Calculated properties

An O atom (neighbours Zn at 1.87 Å (which has 4 O), Ga at 1.90 Å (5 O), In at 2.12 Å (6 O)) in a-InGaZnO₄ (cooling rate 3 K/ps) (no defects, quench #3, broadening = 1 eV, energy calibrated to expt. ZnO peak) was studied in r2SCAN with a full core hole (remark: not checked against measurements; a learned potential made the glass), where its peak cross-section of the O K-edge absorption (1st of 3 peaks) equals 1.07 Mb, its peak cross-section of the O K-edge absorption (2nd of 3 peaks) equals 0.74 Mb and its peak cross-section of the O K-edge absorption (3rd of 3 peaks) equals 0.51 Mb.